Calculated properties

| formula | space group | system | theory | remark | result |
|---|---|---|---|---|---|
| hcp Ag | P63/mmc | niobium at a substitutional site (Nb_Ag), Nb doping level: 2.78% | HSE | - | D(E) averaged from about 0.4 eV below to about 0.4 eV above E_F 0.320 states/eV per atom |
| Al3 Ga2 In1 P2 Sb4 | P1 | - | r²SCAN | - | average distance from P to its 4 nearest neighbors 2.437 Å |
| As1 La8 N1 P2 S3 | C2/m | - | PET-OMat-S (machine-learned potential) | - | transverse sound velocity v_t of the polycrystalline aggregate 2.778 km/s; Θ_D (elastic) 303.7 K |
| Ru1 Ta2 | P-3m1 | gold-on-ruthenium substitution (Au_Ru), site fraction 1/12 | BEEF-vdW | - | D(E) averaged from about 0.4 eV below to about 0.4 eV above E_F 0.608 states/eV per atom |
| TcCl3 | C2/m | neutral Cl vacancy (site 2 of 2), 32-atom cell | r2SCAN+rVV10 | - | average outward relaxation of the first-neighbor shell around the defect 0.055 Å; largest displacement of a host atom 0.152 Å |
| GeSiO4 | P-421m | neutral Si vacancy, 24-atom cell | GGA-PBEsol | doubtful: the moment doesn't fit the electron count, so bands are partly filled on this k-mesh | calculated largest gap near E_F 2.966 eV; calculated gap between the highest occupied and lowest unoccupied levels 0.000 eV |
| Rh5Zn4Si | P4/mmm | (101) surface, 5.8 Å film | GGA-PBEsol | - | D(E) averaged from about 0.2 eV below to about 0.2 eV above E_F 0.844 states/eV per atom |
| (100)-oriented B4 Mn2 Mo1 surface | Immm | 7.5 Å thick film | HISS | - | net magnetization 0.85 μB per atom |
| Ti4Zr2Co5Rh | I4/mmm | - | MACE-MPA-0 (machine-learned potential) | - | bulk modulus B 153 GPa |
| Ga4 Lu1 Ni2 Sc1 | Amm2 | - | r2SCAN+rVV10 | - | D(E) averaged from about 0.4 eV below to about 0.4 eV above E_F 0.373 states/eV per atom |
| D019 MoIr3 | - | zirconium-on-iridium substitution (Zr_Ir), Zr doping level: 5.56% | GGA-PBEsol | - | D(E) averaged from about 0.4 eV below to about 0.4 eV above E_F 0.684 states/eV per atom |
| I2 Se2 Zr1 | C2/m | 2D sheet, 4-layer-thick film | DFT-LDA | - | ionisation energy 5.86 eV |